crystal  method  d(C_ads–W_surf), shortest [angstrom]  d(N_ads–W_surf), shortest [angstrom]  maximum C–N bond distance in the adsorbate [angstrom]  r(C–H) within the adsorbate [angstrom]
CH<sub>3</sub>N(C)CH/W(110)  rev-vdW-DF2  2.08  2.22  1.47  1.10